First-principles data

TiAlN2 (I41/amd, #141), migration of the Mg interstitial, atomically ordered alloy by optB86b-vdW on r²SCAN geometries (remark: not checked against measurements; a lower, disordered structure isn't counted) => diffusion barrier along [001] 1.43 eV, migration energy for three-dimensional diffusion 1.43 eV, solution energy at the highest saddle point, relative to bulk Mg 9.61 eV, true interstitial energy above the ground-state configuration on a host lattice site 1.13 eV, migration barrier for purely interstitial diffusion, without occupying a host lattice site 0.30 eV
diffusion of the pair of substitutional P and a vacancy on Al sites along the Σ5 (310)[001] symmetric tilt grain boundary in θ-CuAl2 by DFT-PBEsol (remark: not checked against measurements) => migration energy barrier in the [001] direction 1.46 eV, migration energy barrier in the [1-30] direction 2.08 eV, lowest activation energy for migration along the boundary minus that in the bulk 0.63 eV, migration barrier in the easiest direction minus the bulk's, plus the segregation energy -0.73 eV
diffusion of the pair of substitutional Al and a vacancy on Si sites along the (131) twin boundary in C54 TiSi2, a, b, c in order of increasing length by RPBE (remark: not checked against measurements) => migration energy barrier in the [10-1] direction 1.22 eV, migration energy barrier for the in-plane direction perpendicular to [10-1] 1.71 eV, lowest activation energy for migration along the boundary minus that in the bulk 0.50 eV, migration barrier in the easiest direction minus the bulk's, plus the segregation energy -0.85 eV
Ti3SiC2 (P63/mmc), Y migration by the vacancy mechanism, on Si's site, paired with a vacancy of Si by optB86b-vdW on r²SCAN geometries (remark: not checked against measurements; activation energies built on it missed their lab check) => activation energy for migration within the (001) plane 0.94 eV, peak energy of the highest impurity–vacancy exchange step, measured from the most strongly bound impurity–vacancy pair 0.94 eV
diffusion of the pair of substitutional Cu and a vacancy on Ta sites along the (11-22) twin boundary in WC-type TaN by DFT (r2SCAN) (remark: not checked against measurements) => migration energy barrier in the [11-2-3] direction 2.79 eV
Ta2AlC (P63/mmc), Si migration by the interstitial mechanism by RPBE on r²SCAN geometries (remark: not checked against measurements) => activation energy for migration within the (001) plane 0.39 eV, Em (3D), upper bound 6.88 eV, solution energy at the highest saddle point, relative to bulk Si 2.29 eV
Nb4N3 (I4/mmm), Zn migration by the vacancy mechanism, on Nb's site, paired with a vacancy of Nb by PBEsol on r²SCAN geometries (remark: not checked against measurements; activation energies built on it missed their lab check) => activation energy for migration within the (001) plane 3.43 eV, Em (3D), upper bound 4.18 eV, peak energy of the highest impurity–vacancy exchange step, measured from the most strongly bound impurity–vacancy pair 1.21 eV
HfC (Fm-3m), Fe migration by the vacancy mechanism, on C's site, paired with a vacancy of C by RPBE on r²SCAN geometries (remark: not checked against measurements; activation energies built on it missed their lab check) => migration energy for three-dimensional diffusion 2.34 eV, peak energy of the highest impurity–vacancy exchange step, measured from the most strongly bound impurity–vacancy pair 0.40 eV
zircon-type hafnium silicate, migration of the Ni interstitial, path: the lowest for long-range travel along one line, charge +2 by DFT (r2SCAN) (remark: not checked against measurements) => diffusion barrier 0.80 eV, migration volume ΔVm = ∂Em/∂P 2.3 Å^3
niobium carbide (Fm-3m, #225), vacancy-assisted Sb migration, substitutional on the Nb site, paired with V_Nb by PBEsol on r²SCAN geometries (remark: not checked against measurements; the ideal crystal is unstable in this method; activation energies built on it missed their lab check) => migration energy for three-dimensional diffusion 5.06 eV, peak energy of the highest impurity–vacancy exchange step, measured from the most strongly bound impurity–vacancy pair 2.65 eV
diffusion of the pair of substitutional Si and a vacancy on Al sites along the Σ5 (310)[001] symmetric tilt grain boundary in CsCl-type RhAl by DFT-PBEsol (remark: not checked against measurements) => migration energy barrier in the [001] direction 1.32 eV, migration energy barrier in the [1-30] direction 3.55 eV, lowest activation energy for migration along the boundary minus that in the bulk -0.95 eV, migration barrier in the easiest direction minus the bulk's, plus the segregation energy -1.63 eV
Mo2C (Pbcn), Sn migration by the vacancy mechanism, on Mo's site, paired with a vacancy of Mo, axes a < c < b by DFT (r2SCAN) (remark: not checked against measurements; activation energies built on it missed their lab check) => migration energy for three-dimensional diffusion 3.89 eV, peak energy of the highest impurity–vacancy exchange step, measured from the most strongly bound impurity–vacancy pair 2.27 eV
tantalum diboride (P6/mmm, #191), migration of the Cr interstitial by PBEsol on r²SCAN geometries (remark: not checked against measurements) => activation energy for migration within the (001) plane 2.14 eV, migration energy for three-dimensional diffusion 2.94 eV, solution energy at the highest saddle point, relative to bulk Cr 8.85 eV, true interstitial energy above the ground-state configuration on a host lattice site 1.76 eV, migration barrier for purely interstitial diffusion, without occupying a host lattice site 0.37 eV
scandium trialuminide (Pm-3m, #221), vacancy-assisted Os migration, substitutional on the Al site, paired with V_Al by DFT (r2SCAN) (remark: not checked against measurements; activation energies built on it missed their lab check) => migration energy for three-dimensional diffusion 2.38 eV, peak energy of the highest impurity–vacancy exchange step, measured from the most strongly bound impurity–vacancy pair 2.38 eV
ScAl (Pm-3m), Ti migration by the vacancy mechanism, on Al's site, paired with a vacancy of Al by DFT (r2SCAN) (remark: not checked against measurements; the whole cell distorts, so it may depend on the cell's size; an upper bound; activation energies built on it missed their lab check) => migration energy for three-dimensional diffusion 2.93 eV, peak energy of the highest impurity–vacancy exchange step, measured from the most strongly bound impurity–vacancy pair 1.98 eV
IrO2 (P42/mnm), Si migration by the interstitial mechanism by RPBE on r²SCAN geometries (remark: not checked against measurements) => diffusion barrier along [001] 0.93 eV, migration energy for three-dimensional diffusion 1.34 eV, solution energy at the highest saddle point, relative to bulk Si 1.73 eV